DFT results

DFT (PBEsol) run on Pt2CuGa2 [No. 164] (remark: without LO-TO splitting) finished: highest zone-center phonon frequency = 221 cm⁻¹